{"compound": "SnPt4S7Se3", "space_group": "P3m1", "system": "Bi substituting for Pt (site 3 of 4), 1 in 12", "method": "rev-vdW-DF2", "substitution energy [eV]": 1.21}
{"compound": "Mo₄W₅ (100)", "space_group": "C2/m, monoclinic", "system": "14.1-Å-thick slab", "method": "HSE06 hybrid DFT", "work function [eV]": 3.94}
{"compound": "Y12Ni6Sn", "space_group": "Im-3", "method": "r2SCAN meta-GGA", "lattice constant a [Å]": 9.731}
{"compound": "PtRhRu₃", "space_group": "P3m1, trigonal", "system": "Pd dopant on a Rh site (next to 6 Rh and 6 Ru), 25% Pd-doped", "method": "optB88-vdW", "density of states within about 0.4 eV of the Fermi level [states/eV per atom]": 1.089}